DFT results

1. amorphous InGaO_x (In/Ga = 2/1), 11 non-hydroxyl O atoms (those within 4 Å of the defect) at interstitial H (charge +1; as a hydroxyl; nearest metals In at 2.6 Å, In at 2.6 Å, In at 2.8 Å, Ga at 2.8 Å and Ga at 3.0 Å): r2SCAN (remark: not checked against measurements; a learned potential made the glass; without the cell's charged background, about 0.2 eV higher per unit of positive charge) mean initial-state chemical shift in O 1s binding energy with respect to the same sites in the defect-free host 0.13 eV
2. amorphous In-Ga-Zn-O (In:Ga:Zn = 3:1:1), 11 O atoms (those within 4 Å of the defect) at an O vacancy (charge 0; the missing O was bonded to 2 In and 1 Ga; nearest metals In at 1.4 Å, Ga at 1.8 Å, In at 2.9 Å, In at 3.3 Å and Zn at 3.5 Å): r2SCAN (remark: not checked against measurements; a learned potential made the glass; includes a lasting rearrangement of the glass) mean initial-state chemical shift in O 1s binding energy with respect to the same sites in the defect-free host 0.14 eV
3. amorphous In-Ga-Zn-O (In:Ga:Zn = 1:3:2), 10 O atoms (those within 4 Å of the defect) at an O vacancy (charge 0; the missing O was bonded to 2 In and 2 Zn; nearest metals Zn at 1.4 Å, In at 1.8 Å, Zn at 2.3 Å, In at 3.1 Å and Zn at 3.2 Å): r2SCAN (remark: not checked against measurements; a learned potential made the glass) mean initial-state chemical shift in O 1s binding energy with respect to the same sites in the defect-free host 0.07 eV
4. amorphous In-Ga-Zn oxide (In:Ga:Zn = 4:1:1), 12 non-hydroxyl O atoms (those within 4 Å of the defect) at interstitial H (charge +1; as a hydroxyl; nearest metals In at 2.7 Å, Zn at 2.7 Å, Zn at 2.8 Å, In at 2.8 Å and In at 2.9 Å): r2SCAN (remark: not checked against measurements; a learned potential made the glass; without the cell's charged background, about 0.2 eV higher per unit of positive charge) mean initial-state chemical shift in O 1s binding energy with respect to the same sites in the defect-free host 0.15 eV
5. amorphous Ga-Zn oxide (Ga:Zn = 2:1), 12 O atoms (those within 4 Å of the defect) at an O vacancy (charge 0; the missing O was bonded to 2 Ga and 1 Zn; nearest metals Ga at 1.4 Å, Ga at 1.6 Å, Zn at 2.4 Å, Ga at 3.1 Å and Ga at 3.3 Å): r2SCAN (remark: not checked against measurements; a learned potential made the glass) mean initial-state chemical shift in O 1s binding energy with respect to the same sites in the defect-free host -0.18 eV
6. amorphous In-Ga oxide (In:Ga = 3:1), 13 O atoms (those within 4 Å of the defect) at an O vacancy holding one H (charge +1; as H on metal; the missing O was bonded to 3 In and 1 Ga; nearest metals In at 2.1 Å, In at 2.1 Å, Ga at 2.4 Å, In at 2.6 Å and In at 3.6 Å): r2SCAN (remark: not checked against measurements; a learned potential made the glass; without the cell's charged background, about 0.2 eV higher per unit of positive charge) mean initial-state chemical shift in O 1s binding energy with respect to the same sites in the defect-free host 0.04 eV
7. amorphous InGaO_x (In/Ga = 1/2), 15 O atoms (those within 4 Å of the defect) at an O vacancy holding one H (charge -1; as H on metal; the missing O was bonded to 1 In and 3 Ga; nearest metals Ga at 1.7 Å, Ga at 1.9 Å, Ga at 2.2 Å, In at 2.5 Å and Ga at 3.4 Å): r2SCAN (remark: not checked against measurements; a learned potential made the glass; it may ionize in a larger cell; metals trap two of the electrons, and in HSE06 such forms are almost never as stable as charge +1; without the cell's charged background, about 0.2 eV higher per unit of positive charge) mean initial-state chemical shift in O 1s binding energy with respect to the same sites in the defect-free host 0.01 eV
8. amorphous Ga-Zn oxide (Ga:Zn = 1:5), 8 non-hydroxyl O atoms (those within 4 Å of the defect) at interstitial H (charge +1; as a hydroxyl; nearest metals Zn at 2.6 Å, Zn at 2.6 Å, Zn at 2.7 Å, Zn at 3.1 Å and Ga at 3.4 Å): r2SCAN (remark: not checked against measurements; a learned potential made the glass; includes a lasting rearrangement of the glass; without the cell's charged background, about 0.2 eV higher per unit of positive charge) mean initial-state chemical shift in O 1s binding energy with respect to the same sites in the defect-free host 0.01 eV
9. amorphous In-Ga-Zn-O (In:Ga:Zn = 5:1:6), 13 O atoms (those within 4 Å of the defect) at interstitial H (charge -1; as H on metal; nearest metals Zn at 1.6 Å, Zn at 1.7 Å, In at 3.1 Å, In at 3.4 Å and Zn at 3.4 Å): r2SCAN (remark: not checked against measurements; a learned potential made the glass; usually not the lowest form at this charge; includes a lasting rearrangement of the glass; without the cell's charged background, about 0.2 eV higher per unit of positive charge) mean initial-state chemical shift in O 1s binding energy with respect to the same sites in the defect-free host -0.02 eV
10. amorphous InZnO_x (In/Zn = 1/1), 90 O atoms, pristine structure from quench run 5: r2SCAN (remark: not checked against measurements; a learned potential made the glass) initial-state O 1s BE shift vs. the overall O mean, averaged over the 11 atoms with 1 In and 3 Zn nearest neighbors -0.01 eV, mean O 1s core-level binding-energy shift in the initial-state approximation for the 3 sites bonded to 4 Zn, with respect to the mean of all O sites -0.11 eV
11. amorphous InGaO_x (In/Ga = 1/1), 14 O atoms (those within 4 Å of the defect) at an O vacancy holding one H (charge -1; as H on metal; the missing O was bonded to 1 In and 3 Ga; nearest metals In at 1.5 Å, Ga at 1.7 Å, Ga at 2.1 Å, Ga at 2.7 Å and Ga at 3.0 Å): r2SCAN (remark: not checked against measurements; a learned potential made the glass; metals trap two of the electrons, and in HSE06 such forms are almost never as stable as charge +1; includes a lasting rearrangement of the glass; without the cell's charged background, about 0.2 eV higher per unit of positive charge) mean initial-state chemical shift in O 1s binding energy with respect to the same sites in the defect-free host -0.14 eV
12. amorphous In-Ga-Zn-O (In:Ga:Zn = 2:1:3), 13 non-hydroxyl O atoms (those within 4 Å of the defect) at interstitial H (charge +1; as a hydroxyl; nearest metals Zn at 2.2 Å, Zn at 2.4 Å, Zn at 2.4 Å, Zn at 2.5 Å and Zn at 3.2 Å): r2SCAN (remark: not checked against measurements; a learned potential made the glass; includes a lasting rearrangement of the glass; without the cell's charged background, about 0.2 eV higher per unit of positive charge) mean initial-state chemical shift in O 1s binding energy with respect to the same sites in the defect-free host 0.09 eV